Computed values

Mo$_{3}$SnS$_{7}$Te in P3m1, #156, $\mathrm{Cr_{Mo}}$ (site 1 of 3), 1 of 9 replaced by SevenNet-0 (machine-learned potential) (remark: doubtful: it includes the strain energy of another functional's geometry) → substitution energy 1.5 eV
Fe$_{2}$CoPdNi$_{2}$ in C2/m, #12, (100) facet, 15.1 Å slab by PBEsol → mean distance to the nearest neighbour 2.421 Å, distance between the film's outermost nuclei 13.52 Å, shortest distance between two atoms 2.326 Å